Calculated properties

When a C atom (bonded to O and Mo; one of 5 alike) of intact adsorbed Mo(CO)6 on bare (010)-oriented β-Ga2O3 surface (surface concentration Γ = 0.73 nm⁻²) is calculated with r²SCAN ΔSCF on r²SCAN+rVV10 geometries (remark: not checked against measurements; the surface is metastable, as it has a lower form), the initial-state part of the C 1s shift (relative to C bonded to O and Mo in gaseous hexacarbonylmolybdenum) is 1.10 eV.

When the reaction Mo((CH3)3CN)(N(CH3)2)2* → Mo((CH3)3CN)(N(CH3)2)* + N(CH3)2* on Mo/N-terminated β-Mo2N(001) is calculated with rev-vdW-DF2 (remark: this method missed its lab check; the program warned about an electronic state; only an estimate, as no saddle converged), the intrinsic activation energy of the surface step, from the adsorbed reactant is 0.44 eV.

When an Ar interstitial in ZnMgSe2 in P-4m2, tetragonal (alloy with an ordered atomic arrangement) is calculated with r²SCAN+rVV10, the shortest Ar–Zn bond length, q = +2 is 2.73 Å and the shortest Ar–Mg bond length, q = 0 is 2.51 Å.

We ran HSE on near-interfacial V_O defect with one Se atom added, a-Al2O3 on a-InGaZnO4 (in the amorphous InGaZnO4, 0.2 Å away from interface 1) (remark: one site in one model; the passivant doesn't stay bonded at the defect; its depth differs with its charge) and found that its spin-only total magnetic moment of the supercell, charge state +3 is 1 μ_B, its d_min of the Se atom (bond to O, q = +3) is 1.800 Å, its IAO-based partial atomic charge on Se at total charge +3 is 0.41 e and its maximum on-site spin moment from Hirshfeld partitioning, on Se, charge state +3 is 0.56 μ_B.

We ran GGA-PBEsol on the band of the Ga-O stretch of O bonded to Ga and Si (mixed with the Si-O stretch of O bonded to Ga and Si; symmetric Si-C stretch of CH3 bonded to Si; one mode per cell) at the reacting site after the step O-H* + SiMe3(NMe2) → O-SiMe3* + HNMe2 on a-InGaZnO4 terminated by OH at an areal density of 6.9 nm⁻² (1.2 nm² supercell) (remark: such values missed their lab check in r2SCAN+rVV10; one small patch, and a learned potential made the glass; the product may have lower forms) and found that its vibrational frequency in the harmonic approximation is 478 cm⁻¹.

When CHCHCCH adsorbed on Al-terminated NiAl(100) is calculated with RPBE//rev-vdW-DF2 (remark: the same calculation in rev-vdW-DF2 missed its lab check), the energy of formation from CH4(g) and H2(g) is 4.79 eV.

We ran LAK on r²SCAN geometries on an O atom (bonded to 3 Ga; 2.26 Å from the defect) at an O vacancy (charge +2; the missing O was bonded to 3 Ga; nearest metals Ga at 1.8 Å, Ga at 2.0 Å, Ga at 2.4 Å, Ga at 3.2 Å and Ga at 3.2 Å) in gallium zinc oxide (amorphous, 5 Ga per 1 Zn) (remark: such values missed their lab check; a learned potential made the glass) and found that its oxygen-17 quadrupolar coupling C_Q is 4.87 MHz.

When vacancy-mediated Ni diffusion in Ti2CN in I41/amd, tetragonal (ordered compound, not a random alloy, X_Ti–V_Ti pair (X = migrating atom)) is calculated with r²SCAN (remark: this method missed its lab check; diffusion in real samples may be far faster), the Q with thermal equilibrium vacancies (relative to bulk Ti) is 9.13 eV.

When an O atom (bonded to N, and to Zr of the surface) of intact adsorbed N2O on clean m-ZrO2(-111) (surface concentration Γ = 0.75 nm⁻²) is calculated with r²SCAN ΔSCF on r²SCAN+rVV10 geometries (remark: not checked against measurements), the O 1s binding-energy shift excluding final-state relaxation, relative to O bound to N in gaseous N2O is 0.86 eV.

When thermal ALD of RuAl on Al-terminated RuAl(100) from Ru(acac)2(CO)2, then Al(CH3)2Cl, then H2 (doses: 10 Pa for 2 s then 100 Pa for 10 s then 100 Pa for 10 s, with 5 s purges, acac: acetylacetonate) is calculated with a mean-field microkinetic model on r²SCAN+rVV10//rev-vdW-DF2 (worse than guessing on published processes) (remark: this model missed its lab check; the precursor already loosens a ligand as it lands; the model has no sink for the precursor's carbon, so any that stays limits growth; saturation is unsure, as dense layers rebuild the surface; the cycles deposit an excess of the co-reactant's metal, with solid Al2O3 favoured; the co-reactant alone keeps depositing its own metal), the net growth per cycle (GPC) of Al at 300 °C is 2.2 atoms/nm², the net growth per cycle (GPC) of Al at 400 °C is 98 atoms/nm² and the net growth per cycle (GPC) of Ru at 400 °C is 0.0068 atoms/nm².

When the reaction AlH(Me-amd)* → Al(Me-amd)* + H* on Al/Cu-terminated η2-CuAl(001) (axes b < c < a) (Me-amd: N,N'-dimethylacetamidinate) is calculated with optB88-vdW//rev-vdW-DF2 (remark: this method puts whole depositions too far uphill), the ΔrE for separately adsorbed species is 0.68 eV.

When Te at a substitutional site complexed with Bi at a substitutional site in Si (μ_tot(q = +2) = 1 μB, μ_tot(q = +1) = 0 μB) is calculated with r²SCAN (remark: one charge is never the lowest (negative U); it has rearranged away from the named sites; the pair isn't bound at some charges; one charge would lose its carrier to a band; from an extrapolated curve; such barriers missed their lab check, and real ones can be far lower), the nonradiative hole capture barrier in the Marcus approximation, charge state +1 before capture is 0.15 eV.

When an O atom (bonded to 3 In; 2.98 Å from the defect) at an O vacancy holding two H (charge +2; as one H on metal and a hydroxyl; the missing O was bonded to 4 In; nearest metals In at 2.1 Å, In at 2.5 Å, In at 2.6 Å, In at 3.1 Å and In at 3.7 Å) in amorphous In-Ga-Zn oxide (In:Ga:Zn = 3:1:1) is calculated with LAK on r²SCAN geometries (remark: such values missed their lab check; a learned potential made the glass), the oxygen-17 quadrupolar coupling C_Q is 5.00 MHz.

When the gas-phase silylation InCl3 + Si2Cl6 → In(SiCl3)Cl2 + SiCl4 is calculated with PBE0-D3(BJ)//ωB97X-D3(BJ) (remark: not checked against measurements), the Δ‡H at 298 K (singlet PES, referenced to separated reactants) is 127.1 kJ mol⁻¹.

We ran rev-vdW-DF2//r²SCAN+rVV10 on the reaction Br* + H* → HBr(g) (recombinative desorption) at neighbouring atoms of two dimers in one row (Ge-Br and Sn-H) on otherwise H-terminated Ge(001)-(2×1) (surface cell area 2.56 nm²) (remark: not checked against measurements) and found that its reaction energy to the separated products is 1.70 eV, its reaction energy to the adsorbed products, before desorption is 1.36 eV and its E_des of the gaseous product is 0.34 eV.

We ran rev-vdW-DF2 on H transfer from adsorbed CH3OH to adsorbed acac, giving Hacac* + CH3O*, on Ir(100) (Hacac: acetylacetone (enol), acac: acetylacetonate) (remark: this method missed its lab check; close to its periodic image, so may depend on the cell's size) and found that its energy barrier measured from the isolated adsorbed reactants is 0.47 eV.